Computed values

crystal & symmetry & system & method & remark & result \\
\hline
C15 PrPt$_2$(111) deposited on β-Li$_3$Sb(111) & - & - & r2SCAN+rVV10 & this method failed a lab check: work of separation & work of separation W$_{sep}$ 1.71 J m-2 \\
CdIn$_2$GeN$_4$ & Pmn2$_1$, orthorhombic & (210)-oriented surface & r2SCAN & - & specific surface energy 1.53 J m-2 \\
In$_{0.1875}$Ga$_{0.8125}$As$_{0.6875}$Sb$_{0.3125}$/In$_{0.125}$Al$_{0.75}$Ga$_{0.125}$As$_{0.625}$Sb$_{0.375}$ heterostructure grown on InP(001) & - & - & HSE06 + SOC & - & conduction band offset (In$_{0.125}$Al$_{0.75}$Ga$_{0.125}$As$_{0.625}$Sb$_{0.375}$ relative to In$_{0.1875}$Ga$_{0.8125}$As$_{0.6875}$Sb$_{0.3125}$) 0.672 eV; valence band offset (In$_{0.1875}$Ga$_{0.8125}$As$_{0.6875}$Sb$_{0.3125}$ relative to In$_{0.125}$Al$_{0.75}$Ga$_{0.125}$As$_{0.625}$Sb$_{0.375}$) 0.286 eV; theoretical E$_g$(In$_{0.1875}$Ga$_{0.8125}$As$_{0.6875}$Sb$_{0.3125}$) 0.569 eV; theoretical E$_g$(In$_{0.125}$Al$_{0.75}$Ga$_{0.125}$As$_{0.625}$Sb$_{0.375}$) 1.53 eV \\
tetragonal SrWO$_4$(101)/tetragonal Bi$_2$O$_2$Se(112) heterojunction & - & - & r2SCAN+rVV10 with HSE06 band edges & - & valence band offset (SrWO$_4$ relative to Bi$_2$O$_2$Se) -2.45 eV; conduction band offset (SrWO$_4$ relative to Bi$_2$O$_2$Se) 2.55 eV \\